Formula & Symmetry & Case & Functional & Result \\
\hline
CaFe3V4O12 & C2/m & - & r2SCAN & highest spin magnetic moment among all atomic sites 3.700 μB \\
HAlO2 & Pmmn, #59 & - & PBE+D3(BJ) & total energy with respect to the Pnma structure 60.36 meV atom⁻¹ \\
SnGeSi2O8 & Imm2 & -1% biaxial strain in the (010) plane & HSE06 & calculated direct band gap 4.900 eV \\
RbLaS2 & R-3m, #166 & -1% (0001) biaxial strain & PBE & wavenumber of the lowest-lying optical phonon at the Brillouin zone centre (negative if imaginary) 64.42 cm^-1 \\